{"formula": "NbTa₃In₂Li₂N₈", "sg": "No. 21", "xc": "r²SCAN", "remark": "doubtful: the average over energy may be far from the value at the Fermi level itself, and can even change the other way", "density of states within about 0.4 eV of the Fermi level [states/eV per atom]": 0.246}
{"formula": "Ti₂ZrPb₃O₉", "sg": "No. 6", "case": "Sb_Pb center (4-fold site), 1 in 6", "xc": "HSE", "remark": "doubtful", "net spin moment of the cell [μB]": 1}
{"formula": "CoFeP", "sg": "No. 62", "xc": "GGA-PBEsol", "density of states within about 0.4 eV of the Fermi level [states/eV per atom]": 0.659, "spin polarisation near the Fermi level [%]": -44.76, "largest spin moment on one atom [μB]": 1.650}
{"formula": "Ga2AlBN2As2", "sg": "Pm", "xc": "WC", "theoretical band gap [eV]": 0.0}